First-principles data

HSE06 hybrid DFT gives HfTaTi₂N₄ (hafnium tantalum titanium nitride) [Cmmm, #65] (remark: doubtful: it includes the strain energy of another functional's geometry) an energy of formation of -1.59 eV per atom. HSE06 hybrid DFT predicts that vanadium disilicide [Fm3̄m, #225] (remark: doubtful: it includes the strain energy of another functional's geometry) has an energy of formation of 0.27 eV per atom. Experiment gives VSi2 (P6222) a formation enthalpy of -0.434 eV/atom (298 K). DFT-LDA predicts that ordered In₀.₅Ga₀.₅S [Ima2, #46] has an energy of formation of -0.63 eV per atom. HSE06 hybrid DFT predicts that Mo₂Ru₂CN [Pm, #6] has an energy of formation of 0.10 eV per atom. r²SCAN+D3(BJ)-ATM predicts that NaRbBi₂Se₄ (sodium rubidium bismuth selenide) [C2, #5] (remark: doubtful: it includes the strain energy of another functional's geometry) has an energy of formation of -0.80 eV per atom. HSE06 hybrid DFT gives sodium nickelate [P2₁/c, #14] an energy of formation of -1.34 eV per atom. r2SCAN meta-GGA gives TiIr₂Ga intermetallic [I4/mmm, #139] an energy of formation of -0.87 eV per atom. OFR2 gives HfZrCS [P6₃mc, #186] an energy of formation of -1.54 eV per atom. DFT-LDA gives ordered Na₀.₅K₁.₅S [P4̄m2, #115] (remark: doubtful: it includes the strain energy of another functional's geometry) an energy of formation of -1.13 eV per atom. DFT (PBEsol) predicts that MgCuAl intermetallic [Imma, #74] has an energy of formation of -0.19 eV per atom. DFT-LDA predicts that Be2HgZnSe4 [Cm] (remark: doubtful: it includes the strain energy of another functional's geometry) has an energy of formation of -0.53 eV per atom. r2SCAN meta-GGA gives LaYO₂Te [I4mm, #107] an energy of formation of -3.27 eV per atom. r2SCAN meta-GGA predicts that GaBPSb [I2₁2₁2₁, #24] has an energy of formation of -0.03 eV per atom. MACE-MPA-0+D3(BJ) (machine-learned potential) gives CuAgS₄O₁₀ [P1̄, #2] an energy of formation of -1.13 eV per atom. MS0 predicts that Al₇P₅Sb₂ [R3m, #160] (remark: doubtful: it includes the strain energy of another functional's geometry) has an energy of formation of -0.58 eV per atom. TM gives AuIn₂SbTe₂ [I4̄m2, #119] an energy of formation of -0.06 eV per atom. SCAN+rVV10 gives PtAg3 [P4/mmm] an energy of formation of 0.01 eV per atom. DFT (PBEsol) predicts that La₂Au₃Ga intermetallic [Pmm2, #25] has an energy of formation of -0.81 eV per atom. r2SCAN meta-GGA predicts that Cd3TeS2 [C2] has an energy of formation of -0.61 eV per atom. RPA@r²SCAN gives LiGePSe [R3m, #160] an energy of formation of -0.54 eV per atom. MACE-MPA-0 (machine-learned potential) predicts that Pb₄Cd₂S₃Se₃ [C2/m, #12] has an energy of formation of -0.52 eV per atom. HSE06 hybrid DFT gives Nb₅W₂ intermetallic [R3̄m, #166] (remark: doubtful: it includes the strain energy of another functional's geometry) an energy of formation of -0.02 eV per atom. PET-OMAD-S (machine-learned potential) gives KAu [Cmcm] an energy of formation of -0.17 eV per atom. HSE06 hybrid DFT gives La₂BiSb₂ (lanthanum bismuth antimonide) [Immm, #71] an energy of formation of -1.10 eV per atom.